## CaZrCu2 [P4/mmm], on the lattice of CaZrIr2
AM05 results
DOS within ~0.2 eV of EF: 0.857 states/eV per atom

## α-Bi₂O₃ [No. 14], P = 15 GPa
DFT-HSE06 results
calculated direct band gap: 3.105 eV
measured: Bi2O3 (β, tetragonal, P-421c) at ambient pressure: band gap 2.58 eV

## TaRhNi [No. 194]
DFT-HSE06 results
remark: without LO-TO splitting
maximum zone-center phonon frequency (no LO-TO splitting): 276 1/cm

## Lu₃AlO [No. 221]
DFT-r2SCAN results
average volume per atom: 19 Å³/atom

## W₂Ru₂CN [No. 6]
DFT-HSE06 results
DOS within ~0.2 eV of EF: 0.277 states/eV per atom

## B₄P₂AsSb [No. 115], -3% strain applied along the [001] axis
DFT-r2SCAN results
strain energy: 10.44 meV/atom
uniaxial normal stress (compression negative): -7.977 GPa

## AcInSe₂ [No. 166]
DFT-r2SCAN results
average volume per atom: 34 Å³/atom

## PbCdSn2Se4 [Pmmm], +2.25% shear strain between [100] and [010]
SevenNet-0 (machine-learned potential) results
remark: without LO-TO splitting
maximum zone-center phonon frequency (no LO-TO splitting): 141 1/cm

## WMo₂S₅Se [No. 156]
GFN1-xTB (tight binding) results
remark: doubtful: it relaxed to a cell whose proportions differ from the given one's by over 8%
electron effective mass m*: 0.85 mₑ

## HfTa₂Mo [No. 123], lattice parameters set to TiTa₂Mo values
DFT-r2SCAN results
electrical resistivity at 300 K: 20 uOhm cm

## Ti₂MnIr₂CuGa₂ [No. 115]
DFT-HSE06 results
DOS within ~0.2 eV of EF: 0.237 states/eV per atom

## orthorhombic LaGaO₃, shear strain of +1.5% between the [001] and [010] directions
DFT-HSE06 results
remark: without LO-TO splitting
maximum zone-center phonon frequency (no LO-TO splitting): 710 1/cm